Calculated properties

[vdW-DF-cx] monoclinic In4(P2S6)3 (No. 14): heat of formation = -0.40 eV atom⁻¹
[rVV10] HoPt3 (Pm-3m): heat of formation = -1.04 eV atom⁻¹
[revPBE+D3] rock-salt baria: heat of formation = -2.60 eV atom⁻¹; vs observed: formation enthalpy -553.5 kJ/mol
[r2SCAN, corrected for spin-orbit coupling] rock-salt lanthanum monotelluride: heat of formation = -1.83 eV atom⁻¹; vs observed: formation enthalpy -279.2 kJ/mol (298 K, Knudsen effusion mass spectrometry)
[PBE0] Co3O4 (Fd-3m): heat of formation = -1.47 eV atom⁻¹; vs observed: formation enthalpy -1.3195 eV/atom (spinel, 298.15 K)
[HSE06+D3] hexagonal Lu5Si3 (No. 193): heat of formation = -0.84 eV atom⁻¹
[DFT-PBE] blythite (Mn5Si3O12): heat of formation = -1.99 eV atom⁻¹
[DFT-PBE] monoclinic cobalt diphosphide (CoP2) (No. 14): heat of formation = -0.57 eV atom⁻¹